Q: What does PBEsol give for MgSc2Zr (space group P4/mmm)?
A: The lowest zone-centre optic mode frequency (negative when imaginary) is 140.5 cm^-1.